Calculated properties

[r2SCAN+rVV10//rev-vdW-DF2] surface reaction CH3CH2CH2_ads → CH3CHCH2_ads + H_ads on NiSi(010) terminated by both Ni and Si atoms (axis convention b < a < c) (remark: not checked against measurements): reaction energy with each species adsorbed separately = -0.62 eV